Calculations on La7MgMn4Fe3O24 [R3] with r²SCAN+U yield a calculated density of 6.35 g/cc and a decomposition energy ΔEd (compound minus competing phases) of 9 meV atom⁻¹.
Calculations on Y3CuSiSe7 [No. 173] with r2SCAN yield a calculated density of 5.45 g/cc, a decomposition energy ΔEd (compound minus competing phases) of -2 meV atom⁻¹ and an atomization energy per atom of 4.75 eV per atom. When it is measured, the density is 5.565 g/cm³ (hexagonal, calculated from X-ray cell).
With r2SCAN, we obtain for NaMn7Ir6As (sodium manganese iridium arsenide) [No. 129] a calculated density of 12.35 g/cc, a decomposition energy ΔEd (compound minus competing phases) of 17 meV atom⁻¹, an atomization energy per atom of 5.12 eV per atom and a D(EF) of 0.41 per eV per atom.
With r²SCAN+rVV10, we obtain for YGeS [No. 129] a calculated density of 5.17 g/cc, a decomposition energy ΔEd (compound minus competing phases) of 42 meV atom⁻¹, an atomization energy per atom of 5.39 eV per atom and a D(EF) of 0.30 per eV per atom.
Calculations on GaVO4 [Cmcm] with r2SCAN yield a calculated density of 4.46 g/cc, a decomposition energy ΔEd (compound minus competing phases) of -15 meV atom⁻¹ and an atomization energy per atom of 5.48 eV per atom.
With r2SCAN, we obtain for La2LuGa4AlO12 [No. 73] a calculated density of 6.53 g/cc, a decomposition energy ΔEd (compound minus competing phases) of 30 meV atom⁻¹ and an atomization energy per atom of 5.96 eV per atom.
With r2SCAN, we obtain for Ti3NbN5 [Cmcm] a calculated density of 5.41 g/cc, an atomization energy per atom of 6.50 eV per atom and a D(EF) of 0.238 per eV per atom.
With r2SCAN, we obtain for Co12Zn3InN3 (cobalt zinc indium nitride) [No. 160] a calculated density of 8.56 g/cc, a decomposition energy ΔEd (compound minus competing phases) of 72 meV atom⁻¹, an atomization energy per atom of 4.07 eV per atom and a D(EF) of 0.46 per eV per atom.
With r2SCAN, we obtain for Mg6Cr2RhV9O24 [No. 12] a calculated density of 4.46 g/cc, a decomposition energy ΔEd (compound minus competing phases) of 44 meV atom⁻¹ and an atomization energy per atom of 5.80 eV per atom.
With r2SCAN, we obtain for the Hf-Os-Au compound Hf3Os2Au2 [No. 139] a calculated density of 17.70 g/cc, a decomposition energy ΔEd (compound minus competing phases) of 62 meV atom⁻¹, an atomization energy per atom of 6.66 eV per atom and a D(EF) of 0.27 per eV per atom.
Calculations on Cs2NaYH3F3 [No. 123] with r2SCAN yield a calculated density of 3.83 g/cc, a decomposition energy ΔEd (compound minus competing phases) of 39 meV atom⁻¹ and an atomization energy per atom of 3.61 eV per atom.
Calculations on K2B4N5H [Pnma] with r2SCAN yield a calculated density of 1.93 g/cc, a decomposition energy ΔEd (compound minus competing phases) of 14 meV atom⁻¹ and an atomization energy per atom of 5.40 eV per atom.
Calculations on Ti4CuC3 [P63/mmc] with r2SCAN yield a calculated density of 5.24 g/cc, a decomposition energy ΔEd (compound minus competing phases) of 83 meV atom⁻¹, an atomization energy per atom of 6.43 eV per atom and a D(EF) of 0.47 per eV per atom.
Calculations on ordered Mg0.25Zn0.75Te [No. 121] with r2SCAN yield a calculated density of 5.09 g/cc, a decomposition energy ΔEd (compound minus competing phases) of 12 meV atom⁻¹ and an atomization energy per atom of 2.57 eV per atom.
With r²SCAN+rVV10, we obtain for SnGe2S3 [No. 62] a calculated density of 4.49 g/cc, a decomposition energy ΔEd (compound minus competing phases) of 28 meV atom⁻¹ and an atomization energy per atom of 3.80 eV per atom.
With r2SCAN, we obtain for Mg3Co4Al8 [Fm-3m] a calculated density of 4.11 g/cc, a decomposition energy ΔEd (compound minus competing phases) of 119 meV atom⁻¹, an atomization energy per atom of 3.75 eV per atom and a D(EF) of 0.37 per eV per atom.